{"formula": "YRuSn2", "case": "(001) film, about 11 Å thick (on the ordered crystal's own axes), with Pb for the outermost Sn", "xc": "PBEsol", "mean distance to the closest neighbouring atom [Å]": 2.781, "out-of-plane distance between the outermost atoms [Å]": 10.61, "nearest-neighbor distance between a substituted site and the rest of the film [Å]": 2.733}
{"formula": "Ba2HfZrF12", "sg": "C222", "xc": "HSE06", "remark": "doubtful: two programs disagree under PBEsol", "mean distance to the closest neighbouring atom [Å]": 2.145}
{"formula": "La2NBi", "sg": "P4/nmm", "case": "(100) surface, 9.5 Å film", "xc": "r2SCAN", "mean distance to the closest neighbouring atom [Å]": 2.530, "slab thickness between the outermost nuclei [Å]": 7.492, "minimum interatomic distance [Å]": 2.196}
{"formula": "IrGe", "sg": "Pnma", "case": "(100) surface, 8.3 Å film", "xc": "r2SCAN", "mean distance to the closest neighbouring atom [Å]": 2.443, "slab thickness between the outermost nuclei [Å]": 7.326, "minimum interatomic distance [Å]": 2.420}
{"formula": "monoclinic NbWMoSe6", "sg": "Cm", "case": "atomically thin sheet, 2-layer stack", "xc": "r2SCAN+D3(BJ)", "mean distance to the closest neighbouring atom [Å]": 2.535, "out-of-plane distance between the outermost atoms [Å]": 9.757, "mean interlayer distance [Å]": 6.391}
{"formula": "rhombohedral NiSnSb(0001) slab", "sg": "R-3m", "case": "7.0 Å slab", "xc": "r2SCAN", "mean distance to the closest neighbouring atom [Å]": 2.668, "slab thickness between the outermost nuclei [Å]": 5.267, "minimum interatomic distance [Å]": 2.602}
{"formula": "C49 ZrSi2(100) slab", "case": "9.2 Å slab", "xc": "PBEsol", "mean distance to the closest neighbouring atom [Å]": 2.524, "slab thickness between the outermost nuclei [Å]": 7.671, "minimum interatomic distance [Å]": 2.344}
{"formula": "VNi5", "case": "slab model of the (110) surface, film thickness ~9 Å, {311}-oriented with respect to the parent cubic axes, Co in place of the outermost Ni", "xc": "PBEsol", "remark": "doubtful", "mean distance to the closest neighbouring atom [Å]": 2.398, "out-of-plane distance between the outermost atoms [Å]": 8.197, "nearest-neighbor distance between a substituted site and the rest of the film [Å]": 2.367}
{"formula": "LaNiRhSn2", "sg": "P4/nmm", "case": "(100) surface, 4.4 Å film", "xc": "r2SCAN", "mean distance to the closest neighbouring atom [Å]": 2.613, "slab thickness between the outermost nuclei [Å]": 3.131, "minimum interatomic distance [Å]": 2.552}
{"formula": "PtAgO2", "sg": "C2/m", "case": "(110) surface, 8.8 Å film", "xc": "r2SCAN", "mean distance to the closest neighbouring atom [Å]": 2.003, "slab thickness between the outermost nuclei [Å]": 7.980, "minimum interatomic distance [Å]": 1.890}
{"formula": "tetragonal Co2Cu5(101) slab", "sg": "I4/mmm", "case": "10.0 Å slab", "xc": "r2SCAN", "mean distance to the closest neighbouring atom [Å]": 2.440, "slab thickness between the outermost nuclei [Å]": 9.475, "minimum interatomic distance [Å]": 2.326}
{"formula": "tetragonal Nb8Ru(101) slab", "sg": "I4/mmm", "case": "9.2 Å slab", "xc": "r2SCAN", "mean distance to the closest neighbouring atom [Å]": 2.654, "slab thickness between the outermost nuclei [Å]": 7.947, "minimum interatomic distance [Å]": 2.559}
{"formula": "Pd2NiTe2", "sg": "Ibam", "case": "(010) surface, 22.5 Å film", "xc": "r2SCAN", "mean distance to the closest neighbouring atom [Å]": 2.580, "slab thickness between the outermost nuclei [Å]": 20.59, "minimum interatomic distance [Å]": 2.518}
{"formula": "cubic RhInBi(110) slab", "sg": "F-43m", "case": "16.0 Å slab", "xc": "r2SCAN", "mean distance to the closest neighbouring atom [Å]": 2.761, "slab thickness between the outermost nuclei [Å]": 14.01, "minimum interatomic distance [Å]": 2.647}
{"formula": "FePt3", "sg": "P63/mmc", "case": "(10-10) surface, 9.5 Å film", "xc": "r2SCAN", "mean distance to the closest neighbouring atom [Å]": 2.658, "slab thickness between the outermost nuclei [Å]": 7.616, "minimum interatomic distance [Å]": 2.610}
{"formula": "tetragonal ordered Mg0.4Cd0.6Te(100) slab", "sg": "I-4m2", "case": "6.9 Å slab", "xc": "r2SCAN", "mean distance to the closest neighbouring atom [Å]": 2.773, "slab thickness between the outermost nuclei [Å]": 5.029, "minimum interatomic distance [Å]": 2.727}
{"formula": "tetragonal Mg5La2Sc(100) slab", "sg": "I4/mmm", "case": "5.0 Å slab", "xc": "r2SCAN", "mean distance to the closest neighbouring atom [Å]": 3.041, "minimum interatomic distance [Å]": 2.931}
{"formula": "tetragonal Sr2IrNiO6(100) slab", "sg": "I4/m", "case": "10.9 Å slab", "xc": "r2SCAN", "mean distance to the closest neighbouring atom [Å]": 2.018, "slab thickness between the outermost nuclei [Å]": 10.31, "minimum interatomic distance [Å]": 1.778}
{"formula": "Ta5Rh4Pt", "sg": "P4/mmm", "case": "(110) surface, 4.0 Å film", "xc": "r2SCAN", "mean distance to the closest neighbouring atom [Å]": 2.627, "slab thickness between the outermost nuclei [Å]": 2.314, "minimum interatomic distance [Å]": 2.595}
{"formula": "CaIn2Ir4Ge4", "case": "slab model of the (001) surface, roughly 13 angstroms thick, using the ordered phase's crystallographic axes, outermost germanium atoms replaced by tin", "xc": "PBEsol", "mean distance to the closest neighbouring atom [Å]": 2.533, "out-of-plane distance between the outermost atoms [Å]": 12.90, "nearest-neighbor distance between a substituted site and the rest of the film [Å]": 2.699}
{"formula": "Y2RhSi2", "sg": "C2/m", "case": "(010) surface, 4.2 Å film", "xc": "r2SCAN", "mean distance to the closest neighbouring atom [Å]": 2.540, "slab thickness between the outermost nuclei [Å]": 2.300, "minimum interatomic distance [Å]": 2.331}
{"formula": "monoclinic AgZnGaSe3(010) slab", "sg": "Cm", "case": "10.0 Å slab", "xc": "HSE06", "mean distance to the closest neighbouring atom [Å]": 2.428, "slab thickness between the outermost nuclei [Å]": 8.903, "minimum interatomic distance [Å]": 2.325}
{"formula": "tetragonal Ir2Co(001) slab", "sg": "I4/mmm", "case": "10.9 Å slab", "xc": "r2SCAN", "mean distance to the closest neighbouring atom [Å]": 2.577, "slab thickness between the outermost nuclei [Å]": 8.997, "minimum interatomic distance [Å]": 2.533}
{"formula": "tetragonal Ti2CO(110) slab", "sg": "I41/amd", "case": "7.5 Å slab", "xc": "r2SCAN", "mean distance to the closest neighbouring atom [Å]": 2.022, "slab thickness between the outermost nuclei [Å]": 6.076, "minimum interatomic distance [Å]": 1.973}
{"formula": "MgSc2Ir", "sg": "P4/mmm", "case": "(110) surface, 4.4 Å film", "xc": "r2SCAN", "mean distance to the closest neighbouring atom [Å]": 2.709, "slab thickness between the outermost nuclei [Å]": 2.354, "minimum interatomic distance [Å]": 2.633}
{"formula": "cubic Cs2LuAgF6(110) slab", "sg": "Fm-3m", "case": "12.9 Å slab", "xc": "r2SCAN", "mean distance to the closest neighbouring atom [Å]": 2.342, "slab thickness between the outermost nuclei [Å]": 12.28, "minimum interatomic distance [Å]": 2.072}
{"formula": "monoclinic NaSnF2Cl(010) slab", "sg": "P21/m", "case": "9.9 Å slab", "xc": "PBEsol", "mean distance to the closest neighbouring atom [Å]": 2.249, "slab thickness between the outermost nuclei [Å]": 8.229, "minimum interatomic distance [Å]": 2.101}
{"formula": "tetragonal La2ZnIn(110) slab", "sg": "P4/mmm", "case": "5.3 Å slab", "xc": "r2SCAN", "mean distance to the closest neighbouring atom [Å]": 3.190, "slab thickness between the outermost nuclei [Å]": 3.047, "minimum interatomic distance [Å]": 3.147}
{"formula": "Ni2Sn3", "sg": "R-3c", "case": "(0001) surface, 10.9 Å film", "xc": "PBEsol", "mean distance to the closest neighbouring atom [Å]": 2.489, "slab thickness between the outermost nuclei [Å]": 10.20, "minimum interatomic distance [Å]": 2.346}
{"formula": "trigonal Ni2Au3CuSn6(11-20) slab", "sg": "P-31m", "case": "10.7 Å slab", "xc": "r2SCAN", "mean distance to the closest neighbouring atom [Å]": 2.609, "slab thickness between the outermost nuclei [Å]": 9.350, "minimum interatomic distance [Å]": 2.557}
{"formula": "monoclinic Mg2La3In4(110) slab", "sg": "C2/m", "case": "9.0 Å slab", "xc": "r2SCAN", "mean distance to the closest neighbouring atom [Å]": 3.048, "slab thickness between the outermost nuclei [Å]": 7.317, "minimum interatomic distance [Å]": 2.830}
{"formula": "orthorhombic Sc2Ag2Al(100) slab", "sg": "Cmmm", "case": "8.8 Å slab", "xc": "r2SCAN", "mean distance to the closest neighbouring atom [Å]": 2.773, "slab thickness between the outermost nuclei [Å]": 6.779, "minimum interatomic distance [Å]": 2.710}